Simulation summary

According to r2SCAN meta-GGA, Ca6N2Se3 [R-3c] has a F_vib(50 K) of 39 meV per atom, a F_vib(100 K) of 36 meV per atom, a F_vib(200 K) of 19 meV per atom, a F_vib(298 K) of -7 meV per atom, a F_vib(600 K) of -128 meV per atom and a F_vib(1000 K) of -348 meV per atom.
According to r2SCAN meta-GGA, SrUO4 [Pbcm] has a F_vib(50 K) of 54 meV per atom, a F_vib(100 K) of 51 meV per atom, a F_vib(200 K) of 38 meV per atom, a F_vib(298 K) of 16 meV per atom, a F_vib(600 K) of -89 meV per atom and a F_vib(1000 K) of -285 meV per atom.
At the r2SCAN+rVV10 level, Rb2AgVS4 [Fddd] shows a F_vib(50 K) of 32 meV per atom, a F_vib(100 K) of 26 meV per atom, a F_vib(200 K) of 3 meV per atom, a F_vib(298 K) of -31 meV per atom, a F_vib(600 K) of -177 meV per atom and a F_vib(1000 K) of -429 meV per atom.
According to r2SCAN meta-GGA, Al13Cr4Si4 [F-43m] has a F_vib(50 K) of 50 meV per atom, a F_vib(100 K) of 49 meV per atom, a F_vib(200 K) of 39 meV per atom, a F_vib(298 K) of 21 meV per atom, a F_vib(600 K) of -76 meV per atom and a F_vib(1000 K) of -262 meV per atom.
At the r2SCAN+U level, Mn2O7Pt2 [Fd-3m] shows a F_vib(50 K) of 69 meV per atom, a F_vib(100 K) of 68 meV per atom, a F_vib(200 K) of 59 meV per atom, a F_vib(298 K) of 44 meV per atom, a F_vib(600 K) of -40 meV per atom and a F_vib(1000 K) of -206 meV per atom.
According to r2SCAN+rVV10, Ga4GeSb2Te [I-42m] has a F_vib(50 K) of 27 meV per atom, a F_vib(100 K) of 22 meV per atom, a F_vib(200 K) of -1 meV per atom, a F_vib(298 K) of -35 meV per atom, a F_vib(600 K) of -181 meV per atom and a F_vib(1000 K) of -435 meV per atom.
At the r2SCAN meta-GGA level, cubic Lu2O3 shows a F_vib(50 K) of 58 meV per atom, a F_vib(100 K) of 56 meV per atom, a F_vib(200 K) of 45 meV per atom, a F_vib(298 K) of 26 meV per atom, a F_vib(600 K) of -69 meV per atom and a F_vib(1000 K) of -252 meV per atom.
At the r2SCAN meta-GGA level, Gd7O12 [R-3] shows a F_vib(50 K) of 48 meV per atom, a F_vib(100 K) of 46 meV per atom, a F_vib(200 K) of 33 meV per atom, a F_vib(298 K) of 11 meV per atom, a F_vib(600 K) of -96 meV per atom and a F_vib(1000 K) of -295 meV per atom.
At the r2SCAN meta-GGA level, Ti2Sn3O10 [Cmm2] shows a F_vib(50 K) of 71 meV per atom, a F_vib(100 K) of 70 meV per atom, a F_vib(200 K) of 63 meV per atom, a F_vib(298 K) of 48 meV per atom, a F_vib(600 K) of -30 meV per atom and a F_vib(1000 K) of -190 meV per atom.
According to r2SCAN+rVV10, rock-salt KBr [Fm-3m] has a F_vib(50 K) of 16 meV per atom, a F_vib(100 K) of 8 meV per atom, a F_vib(200 K) of -22 meV per atom, a F_vib(298 K) of -65 meV per atom, a F_vib(600 K) of -240 meV per atom and a F_vib(1000 K) of -533 meV per atom.
At the r2SCAN+rVV10 level, BaF12V2 [C2] shows a F_vib(50 K) of 57 meV per atom, a F_vib(100 K) of 54 meV per atom, a F_vib(200 K) of 40 meV per atom, a F_vib(298 K) of 18 meV per atom, a F_vib(600 K) of -88 meV per atom and a F_vib(1000 K) of -285 meV per atom.
According to r2SCAN meta-GGA, BaNi2S4 [P2_1/m] has a F_vib(50 K) of 42 meV per atom, a F_vib(100 K) of 39 meV per atom, a F_vib(200 K) of 24 meV per atom, a F_vib(298 K) of -1 meV per atom, a F_vib(600 K) of -118 meV per atom and a F_vib(1000 K) of -331 meV per atom.